Computed values

gaseous AlF, name: aluminium monofluoride
functional: binary-encounter-Bethe (BEB) theory on Hartree-Fock orbitals with an ωB97M-V threshold
remark: not checked against measurements
total electron impact ionisation cross-section at 10 eV: 0.0432 Å²
total electron impact ionisation cross-section at 12 eV: 0.508 Å²
total electron impact ionisation cross-section at 15 eV: 1.11 Å²
total electron impact ionisation cross-section at 20 eV: 1.96 Å²
total electron impact ionisation cross-section at 30 eV: 3.10 Å²
total electron impact ionisation cross-section at 50 eV: 3.84 Å²

gaseous SbEt3, name: triethylantimony
functional: binary-encounter-Bethe (BEB) theory on Hartree-Fock orbitals with an ωB97M-V threshold
remark: not checked against measurements
total electron impact ionisation cross-section at 10 eV: 0.647 Å²
total electron impact ionisation cross-section at 12 eV: 1.68 Å²
total electron impact ionisation cross-section at 15 eV: 3.68 Å²
total electron impact ionisation cross-section at 20 eV: 8.50 Å²
total electron impact ionisation cross-section at 30 eV: 15.3 Å²
total electron impact ionisation cross-section at 50 eV: 20.6 Å²

gaseous BH2(NEtMe), name: (ethylmethylamino)borane
functional: binary-encounter-Bethe (BEB) theory on Hartree-Fock orbitals with an ωB97M-V threshold
remark: not checked against measurements
total electron impact ionisation cross-section at 10 eV: 0.0666 Å²
total electron impact ionisation cross-section at 12 eV: 0.339 Å²
total electron impact ionisation cross-section at 15 eV: 1.21 Å²
total electron impact ionisation cross-section at 20 eV: 3.88 Å²
total electron impact ionisation cross-section at 30 eV: 8.10 Å²
total electron impact ionisation cross-section at 50 eV: 11.7 Å²

gaseous TeHI, name: hydridoiodotellurium
functional: binary-encounter-Bethe (BEB) theory on Hartree-Fock orbitals with an ωB97M-V threshold
remark: not checked against measurements
total electron impact ionisation cross-section at 10 eV: 0.467 Å²
total electron impact ionisation cross-section at 12 eV: 1.57 Å²
total electron impact ionisation cross-section at 15 eV: 3.78 Å²
total electron impact ionisation cross-section at 20 eV: 6.62 Å²
total electron impact ionisation cross-section at 30 eV: 9.61 Å²
total electron impact ionisation cross-section at 50 eV: 11.1 Å²

gaseous MoCl3(OtBu), name: (tert-butoxo)trichloromolybdenum
functional: binary-encounter-Bethe (BEB) theory on Hartree-Fock orbitals with an ωB97M-V threshold
remark: not checked against measurements; Hartree-Fock's electronic state may differ from DFT's
total electron impact ionisation cross-section at 10 eV: 0.132 Å²
total electron impact ionisation cross-section at 12 eV: 0.329 Å²
total electron impact ionisation cross-section at 15 eV: 1.91 Å²
total electron impact ionisation cross-section at 20 eV: 7.19 Å²
total electron impact ionisation cross-section at 30 eV: 15.0 Å²
total electron impact ionisation cross-section at 50 eV: 21.9 Å²

gaseous Al(OAc), name: (acetato)aluminium
functional: binary-encounter-Bethe (BEB) theory on Hartree-Fock orbitals with an ωB97M-V threshold
remark: not checked against measurements
total electron impact ionisation cross-section at 10 eV: 0.556 Å²
total electron impact ionisation cross-section at 12 eV: 1.16 Å²
total electron impact ionisation cross-section at 15 eV: 2.00 Å²
total electron impact ionisation cross-section at 20 eV: 3.78 Å²
total electron impact ionisation cross-section at 30 eV: 6.65 Å²
total electron impact ionisation cross-section at 50 eV: 9.04 Å²

gaseous IrI(CO), name: carbonyliodoiridium
functional: binary-encounter-Bethe (BEB) theory on Hartree-Fock orbitals with an ωB97M-V threshold
remark: not checked against measurements; Hartree-Fock's electronic state may differ from DFT's; a ground state's spin is unsure
total electron impact ionisation cross-section at 10 eV: 0.588 Å²
total electron impact ionisation cross-section at 12 eV: 1.71 Å²
total electron impact ionisation cross-section at 15 eV: 3.80 Å²
total electron impact ionisation cross-section at 20 eV: 6.70 Å²
total electron impact ionisation cross-section at 30 eV: 10.5 Å²
total electron impact ionisation cross-section at 50 eV: 13.1 Å²

gaseous GaMe2(SMe), name: (methanethiolato)dimethylgallium
functional: binary-encounter-Bethe (BEB) theory on Hartree-Fock orbitals with an ωB97M-V threshold
remark: not checked against measurements
total electron impact ionisation cross-section at 10 eV: 0.273 Å²
total electron impact ionisation cross-section at 12 eV: 1.13 Å²
total electron impact ionisation cross-section at 15 eV: 2.66 Å²
total electron impact ionisation cross-section at 20 eV: 6.33 Å²
total electron impact ionisation cross-section at 30 eV: 11.2 Å²
total electron impact ionisation cross-section at 50 eV: 15.0 Å²

gaseous GaH3(py), name: trihydrido(pyridine)gallium
functional: binary-encounter-Bethe (BEB) theory on Hartree-Fock orbitals with an ωB97M-V threshold
remark: not checked against measurements
total electron impact ionisation cross-section at 10 eV: 0.0852 Å²
total electron impact ionisation cross-section at 12 eV: 0.929 Å²
total electron impact ionisation cross-section at 15 eV: 2.67 Å²
total electron impact ionisation cross-section at 20 eV: 5.78 Å²
total electron impact ionisation cross-section at 30 eV: 10.5 Å²
total electron impact ionisation cross-section at 50 eV: 14.6 Å²

gaseous MnMe(CO)3, name: tricarbonyl(methyl)manganese
functional: binary-encounter-Bethe (BEB) theory on Hartree-Fock orbitals with an ωB97M-V threshold
remark: not checked against measurements; Hartree-Fock's electronic state may differ from DFT's; a ground state's spin is unsure
total electron impact ionisation cross-section at 10 eV: 0.257 Å²
total electron impact ionisation cross-section at 12 eV: 0.632 Å²
total electron impact ionisation cross-section at 15 eV: 1.45 Å²
total electron impact ionisation cross-section at 20 eV: 3.50 Å²
total electron impact ionisation cross-section at 30 eV: 7.78 Å²
total electron impact ionisation cross-section at 50 eV: 12.0 Å²

gaseous ZrCl3(dmp), name: trichloro(3-dimethylaminopropyl)zirconium
functional: binary-encounter-Bethe (BEB) theory on Hartree-Fock orbitals with an ωB97M-V threshold
remark: not checked against measurements; Hartree-Fock's electronic state may differ from DFT's
total electron impact ionisation cross-section at 10 eV: 0.128 Å²
total electron impact ionisation cross-section at 12 eV: 0.499 Å²
total electron impact ionisation cross-section at 15 eV: 3.07 Å²
total electron impact ionisation cross-section at 20 eV: 9.24 Å²
total electron impact ionisation cross-section at 30 eV: 18.1 Å²
total electron impact ionisation cross-section at 50 eV: 25.7 Å²

gaseous Rh(SiH3)(CO), name: carbonyl(silyl)rhodium
functional: binary-encounter-Bethe (BEB) theory on Hartree-Fock orbitals with an ωB97M-V threshold
remark: not checked against measurements; Hartree-Fock's electronic state may differ from DFT's
total electron impact ionisation cross-section at 10 eV: 0.324 Å²
total electron impact ionisation cross-section at 12 eV: 0.982 Å²
total electron impact ionisation cross-section at 15 eV: 2.60 Å²
total electron impact ionisation cross-section at 20 eV: 5.26 Å²
total electron impact ionisation cross-section at 30 eV: 9.19 Å²
total electron impact ionisation cross-section at 50 eV: 12.2 Å²

gaseous InMe2Br, name: bromodimethylindium
functional: binary-encounter-Bethe (BEB) theory on Hartree-Fock orbitals with an ωB97M-V threshold
remark: not checked against measurements
total electron impact ionisation cross-section at 10 eV: 0.0775 Å²
total electron impact ionisation cross-section at 12 eV: 0.887 Å²
total electron impact ionisation cross-section at 15 eV: 2.59 Å²
total electron impact ionisation cross-section at 20 eV: 5.94 Å²
total electron impact ionisation cross-section at 30 eV: 10.1 Å²
total electron impact ionisation cross-section at 50 eV: 13.4 Å²

gaseous GeH2I, name: iodogermyl radical
functional: binary-encounter-Bethe (BEB) theory on Hartree-Fock orbitals with an ωB97M-V threshold
remark: not checked against measurements
total electron impact ionisation cross-section at 10 eV: 0.239 Å²
total electron impact ionisation cross-section at 12 eV: 1.16 Å²
total electron impact ionisation cross-section at 15 eV: 3.02 Å²
total electron impact ionisation cross-section at 20 eV: 5.54 Å²
total electron impact ionisation cross-section at 30 eV: 8.38 Å²
total electron impact ionisation cross-section at 50 eV: 9.83 Å²

gaseous CH2=CMeCOOMe, name: methyl methacrylate
functional: binary-encounter-Bethe (BEB) theory on Hartree-Fock orbitals with an ωB97M-V threshold
remark: not checked against measurements
total electron impact ionisation cross-section at 10 eV: 0.0103 Å²
total electron impact ionisation cross-section at 12 eV: 0.295 Å²
total electron impact ionisation cross-section at 15 eV: 1.07 Å²
total electron impact ionisation cross-section at 20 eV: 3.60 Å²
total electron impact ionisation cross-section at 30 eV: 8.07 Å²
total electron impact ionisation cross-section at 50 eV: 12.3 Å²

gaseous SiH(OEt), name: ethoxohydridosilicon
functional: binary-encounter-Bethe (BEB) theory on Hartree-Fock orbitals with an ωB97M-V threshold
remark: not checked against measurements
total electron impact ionisation cross-section at 10 eV: 0.298 Å²
total electron impact ionisation cross-section at 12 eV: 0.818 Å²
total electron impact ionisation cross-section at 15 eV: 1.79 Å²
total electron impact ionisation cross-section at 20 eV: 3.99 Å²
total electron impact ionisation cross-section at 30 eV: 7.27 Å²
total electron impact ionisation cross-section at 50 eV: 9.88 Å²